Q: What does r2SCAN+rVV10 give for InGaS$_3$ (space group Cmc2$_1$, #36)?
A: The mean hole mass within the layers is 1.56 mₑ.

Task: estimate the r2SCAN+rVV10 result for thorium nitride iodide (space group P4/nmm, #129).
Answer: mean hole mass within the layers 0.89 mₑ

Q: What does r2SCAN+rVV10 give for Ge$_2$P$_2$Se$_6$ (space group R$\bar{3}$, #148)?
A: The mean hole mass within the layers is 0.69 mₑ.

Task: estimate the r2SCAN+rVV10 result for AlSbSe3 (space group Cmc21).
Answer: mean hole mass within the layers 0.72 mₑ